Zn$_{2}$GeSe$_{4}$ [I$\bar{4}$2m] was studied in G0W0 from r2SCAN (with r2SCAN's spin-orbit coupling added), where its minimum vertical band gap from one-shot GW with spin-orbit coupling equals 2.76 eV and its calculated energy difference between the lowest direct and fundamental quasiparticle gaps (G₀W₀ including spin–orbit coupling) equals 0.00 eV. Within DFT-r2SCAN, the (010) surface of Hf2TaC2 [C2/c] is found to have a vacuum work function of 2.7 eV. Within r2SCAN+U, NiB$_{2}$O$_{4}$ (nickel metaborate) [C2/c] is found to have a highest magnetic moment on any atom of 1.71 μB, a net magnetization of 0.00 T and a lowest energy among non-FM spin configurations, referenced to FM of -7 meV per magnetic atom. Within DFT-PBEsol, a (210)-oriented YRhO$_{3}$ surface [Pnma] is found to have a surface energy per unit area of 1.9 J/m².